First-principles data

- Br/Si(001)-(2×1), Br-covered everywhere but the reaction site, reaction SiH4(g) → SiH3* + H* (dissociative adsorption) at the two atoms of one dimer (bare Si and bare Si), 2.36 nm² surface cell: rev-vdW-DF2//r2SCAN+rVV10 (remark: not checked against measurements) binding energy before reaction (negative if bound) -0.52 eV, reaction energy with the separated reactants as the zero of energy, to the product -2.15 eV
- α-quartz SiO2(0001) with a geminal silanol density of 9.7 × 10^14 OH/cm², etch step (*O)SiF3 + HCl(g) → *OH + SiClF3(g) (HCl breaking the last Si-O back bond; once the site has reacted with 1 HF), 1.44 nm² surface cell: ωB97M-V//r2SCAN+rVV10 with a CCSD(T) cluster correction (remark: not checked against measurements) initial-state adsorption energy E_ads (negative values indicate binding) -0.20 eV, E_rxn, isolated reactants to isolated products 0.38 eV, reaction energy with products still adsorbed, relative to the separated reactants -0.04 eV, E_des of the gaseous product 0.42 eV